First-principles data

DFT (r2SCAN) gives wollastonite-type calcium metagermanate a lattice thermal conductivity along the a axis at 300 K from the Boltzmann transport equation with r2SCAN of 2.88 W/(m·K), a lattice thermal conductivity along the b axis at 300 K (BTE, r2SCAN) of 2.74 W/(m·K), a phonon thermal conductivity along the c axis at 300 K from r2SCAN Boltzmann transport calculations of 2.37 W/(m·K), a phonon MFP at 50% of cumulative κ_L at 300 K from the Boltzmann transport equation with r2SCAN of 42.2 nm, an isotope-pure κ_ph at T = 300 K, averaged over directions (BTE, r2SCAN) of 2.68 W/(m·K) and a relative weight of four-phonon processes in the scattering of heat-conducting phonons at 300 K (r2SCAN Boltzmann transport) of 17.5 %.
DFT (r2SCAN) predicts that AlCrMgO4 spinel in Imma has a volumetric mass density of 4.01 g/cm^3, an energy relative to competing phases of 3 meV/atom and an atomization energy per atom of 5.82 eV atom⁻¹.
DFT (r2SCAN) gives a (011)-oriented surface of CoFeHo in Imma a work function φ of 2.83 eV.
r2SCANh gives O4TaTl in P2/c a calculated band gap of 3.58 eV.